Within r²SCAN, a Va_O-H_i pair in cubic scandium oxide (space group Ia-3) (net charge -1 e) (remark: leaves out electrons in basins with no nucleus) is found to have a q_Bader(Sc) averaged over 2 atoms 1.8 Å from the defect center of 1.87 e, a net atomic charge from Bader analysis for one O atom 2.5 Å from the center of the defect of -1.38 e, a q_Bader(O) averaged over 2 atoms 2.7 Å from the defect center of -1.39 e, a net atomic charge from Bader analysis for one Sc atom 2.7 Å from the center of the defect of 1.87 e, a net atomic charge from Bader analysis for one O atom 2.8 Å from the center of the defect of -1.40 e and a q_Bader(O) averaged over 2 atoms 2.9 Å from the defect center of -1.35 e.

Sc adatom on free-standing 1H-WSe2 monolayer with a WSe_6 vacancy, one W removed with all six nearest Se (at its adsorption site) was studied in r2SCAN+rVV10, where its atoms-in-molecules (AIM) charge on Sc equals 1.63 e, its Hirshfeld moment on Sc equals 0.08 μB, its total magnetic moment equals 1 μB, its shortest Sc-Se distance equals 2.59 Å and its shortest Sc-W distance equals 2.97 Å.

Within r2SCAN+rVV10, one Sc atom on free-standing monolayer GaSe with one Se vacancy in the upper face (where it lands from above) is found to have an atoms-in-molecules (AIM) charge on Sc of 1.39 e, a Hirshfeld moment on Sc of 0.56 μB, a total magnetic moment of 1 μB, a shortest Sc-Ga distance of 2.65 Å and a shortest Sc-Se distance of 2.73 Å.

A Sc_Ga-Va_N pair in wurtzite gallium nitride (space group P63mc) (charge +1, atom: Sc with 3 N at 2.04 to 2.06 Å, part of the defect) was studied in r²SCAN (remark: the vacancy's electrons may be shared out unevenly), where its ground-state q_Bader(Sc) equals 1.81 e.

Sc_i migration in tantalum nitride (Ta5N6) (space group P63/mcm) was studied in r²SCAN, where its Bader charge of Sc in the lowest-energy configuration equals 1.80 e, its Sc magnetic moment in the lowest-energy configuration equals 0 μB, its defect-induced volume change upon relaxation, lowest-energy state equals 7.4 Å3 and its shortest Sc-N distance in the lowest-energy state equals 2.18 Å.

Within r²SCAN, the Sc_Ta defect in TaN (tantalum nitride) (space group P-6m2) is found to have a partial charge on scandium from Bader analysis of 1.60 e, a local magnetic moment on Sc of 0 μB, a minimum Sc-N distance of 2.27 Å and a minimum Sc-Ta distance of 2.87 Å.

Within r²SCAN, vacancy-mediated migration of Sc in Mo2C (dimolybdenum carbide) (space group Pbcn) (on the Mo site, paired with a V_Mo, axes a < c < b) is found to have a Bader charge of Sc in the lowest-energy configuration of 1.58 e, a Sc magnetic moment in the lowest-energy configuration of 0 μB, a defect-induced volume change upon relaxation, lowest-energy state of -1.6 Å3 and a shortest Sc-C distance in the lowest-energy state of 2.19 Å.